Compound, System, Theory, r2SCAN Ead(CH3) [eV]
(111) tau-boride Sc2Ni21B6 surface, slab: large, r2SCAN meta-GGA, 0.06